Task: estimate the GFN1-xTB (tight binding) result for a sheet of MoSSe (+4.8% biaxial strain in its plane).
Answer: lowest optical phonon frequency at Γ (imaginary shown as negative) 88.58 cm^-1

Task: estimate the LDA result for a 2D sheet of MoReS4 (biaxially strained in plane by +2%).
Answer: lowest optical phonon frequency at Γ (imaginary shown as negative) 111.0 cm^-1

Q: What does PBE give for Lu3InS4 (Pm-3m)?
A: The lowest optical phonon frequency at Γ (imaginary shown as negative) is 41.80 cm^-1.

Task: estimate the MACE-MPA-0 (machine-learned potential) result for CsKH4SO5 (Cm).
Answer: lowest optical phonon frequency at Γ (imaginary shown as negative) 49.09 cm^-1

Q: What does PBEsol give for gray antimony (Sb)?
A: The lowest optical phonon frequency at Γ (imaginary shown as negative) is 92.65 cm^-1.

Q: What does PBEsol give for PbSnTi2O6 (P4/mmm)?
A: The lowest optical phonon frequency at Γ (imaginary shown as negative) is -170.0 cm^-1.

Task: estimate the PET-OMAD-S (machine-learned potential) result for CuS (P42/mmc).
Answer: lowest optical phonon frequency at Γ (imaginary shown as negative) 117.3 cm^-1

Task: estimate the SevenNet-l3i5 (machine-learned potential) result for CSn9 (I-4).
Answer: lowest optical phonon frequency at Γ (imaginary shown as negative) 33.91 cm^-1

Q: What does PET-OMat-S (machine-learned potential) give for Mn3WP2As2 (Pm)?
A: The lowest optical phonon frequency at Γ (imaginary shown as negative) is 127.5 cm^-1.

Task: estimate the PET-OMAD-S (machine-learned potential) result for YGa2AlN4 (P3m1).
Answer: lowest optical phonon frequency at Γ (imaginary shown as negative) -47.47 cm^-1

Q: What does PET-OMat-S (machine-learned potential) give for TaCuAl2 (I4/mmm)?
A: The lowest optical phonon frequency at Γ (imaginary shown as negative) is -71.00 cm^-1.

Q: What does PBEsol give for cubic indium monophosphide (F-43m) (-1% uniaxial deformation along [111])?
A: The lowest optical phonon frequency at Γ (imaginary shown as negative) is 296.7 cm^-1.

Task: estimate the r2SCAN result for LiIn3 (Pm-3m).
Answer: lowest optical phonon frequency at Γ (imaginary shown as negative) 61.51 cm^-1

Task: estimate the PBE+D3(BJ) result for Cd2BiCl (R3m).
Answer: lowest optical phonon frequency at Γ (imaginary shown as negative) 10.17 cm^-1

Q: What does PBEsol give for Pb4SnTe5 (I4/mmm)?
A: The lowest optical phonon frequency at Γ (imaginary shown as negative) is 13.58 cm^-1.

Task: estimate the r2SCAN result for NbSiC2 (P63mc).
Answer: lowest optical phonon frequency at Γ (imaginary shown as negative) 76.22 cm^-1

Q: What does PBEsol give for rutile WO2 (P42/mnm) (remark: doubtful)?
A: The lowest optical phonon frequency at Γ (imaginary shown as negative) is 139.2 cm^-1.

Task: estimate the LDA result for a 2D sheet of Zn2NBr.
Answer: lowest optical phonon frequency at Γ (imaginary shown as negative) 75.72 cm^-1

Q: What does PBE give for NaMgAs (P4/nmm) (biaxially strained by +2.4% in the (001) plane)?
A: The lowest optical phonon frequency at Γ (imaginary shown as negative) is 56.41 cm^-1.

Q: What does SevenNet-l3i5 (machine-learned potential) give for Mn3Ni3AsP2 (P-6) (remark: not the ground state)?
A: The lowest optical phonon frequency at Γ (imaginary shown as negative) is 134.0 cm^-1.

Q: What does optB88-vdW give for hcp metallic silver (biaxially strained by +2.4% in the (10-10) plane)?
A: The lowest optical phonon frequency at Γ (imaginary shown as negative) is 45.98 cm^-1.

Task: estimate the PBE result for HfZrS4 (P-4m2).
Answer: lowest optical phonon frequency at Γ (imaginary shown as negative) -69.67 cm^-1

Task: estimate the r2SCAN result for Ge4C (I-4m2).
Answer: lowest optical phonon frequency at Γ (imaginary shown as negative) 66.52 cm^-1

Q: What does MACE-MPA-0 (machine-learned potential) give for Mn3Co6Ga2Sn (P-3m1)?
A: The lowest optical phonon frequency at Γ (imaginary shown as negative) is 86.74 cm^-1.